Calculated properties

[r2SCAN] BaV3NS4 (space group Pmmn, no. 59): largest atomic magnetic moment = 1.59 μB, magnetization = 0.00 T, lowest energy among non-FM spin configurations, referenced to FM = -34 meV per magnetic atom
[r2SCAN] SrCuZnF7 (space group Imma, no. 74): largest atomic magnetic moment = 1.19 μB, magnetization = 0.00 T, lowest energy among non-FM spin configurations, referenced to FM = -9 meV per magnetic atom
[r2SCAN] Cu3ZnO4 (space group P2/c, no. 13): largest atomic magnetic moment = 0.57 μB, magnetization = 0.00 T, lowest energy among non-FM spin configurations, referenced to FM = -46 meV per magnetic atom
[r2SCAN+U] Nb2VO5 (space group Cc, no. 9): largest atomic magnetic moment = 2.04 μB, magnetization = 0.00 T, lowest energy among non-FM spin configurations, referenced to FM = -6 meV per magnetic atom
[r2SCAN] Zr2CoRh5 (space group P4/mmm, no. 123): largest atomic magnetic moment = 1.93 μB, magnetization = 0.00 T, abs((N_↑ − N_↓)/(N_↑ + N_↓)) at EF = 0.00 %, lowest energy among non-FM spin configurations, referenced to FM = -45 meV per magnetic atom
[r2SCAN+U+rVV10] LiFe3O2Cl6 (space group P-3m1, no. 164): largest atomic magnetic moment = 3.89 μB, magnetization = 0.00 T, lowest energy among non-FM spin configurations, referenced to FM = -32 meV per magnetic atom
[r2SCAN+rVV10] In2CrTe6 (space group P-1, no. 2): largest atomic magnetic moment = 3.20 μB, magnetization = 0.00 T, lowest energy among non-FM spin configurations, referenced to FM = -16 meV per magnetic atom
[r2SCAN] VNiSi2 (space group Immm, no. 71): largest atomic magnetic moment = 1.19 μB, magnetization = 0.00 T, abs((N_↑ − N_↓)/(N_↑ + N_↓)) at EF = 0.00 %, lowest energy among non-FM spin configurations, referenced to FM = -15 meV per magnetic atom
[r2SCAN] Co3In (space group P21/m, no. 11) (remark: the magnetic order is undecided): largest atomic magnetic moment = 1.89 μB, magnetization = 1.06 T, abs((N_↑ − N_↓)/(N_↑ + N_↓)) at EF = 60 %, lowest energy among non-FM spin configurations, referenced to FM = 1 meV per magnetic atom
[r2SCAN+rVV10] Mn2VS3 (space group Cm, no. 8): largest atomic magnetic moment = 4.02 μB, magnetization = 0.00 T, lowest energy among non-FM spin configurations, referenced to FM = -196 meV per magnetic atom
[r2SCAN] Sc2TiAl (space group Pbcm, no. 57): largest atomic magnetic moment = 1.21 μB, magnetization = 0.00 T, abs((N_↑ − N_↓)/(N_↑ + N_↓)) at EF = 0.00 %, lowest energy among non-FM spin configurations, referenced to FM = -8 meV per magnetic atom
[r2SCAN] HfMo2O5 (space group C2/c): largest atomic magnetic moment = 0.83 μB, magnetization = 0.00 T, lowest energy among non-FM spin configurations, referenced to FM = -117 meV per magnetic atom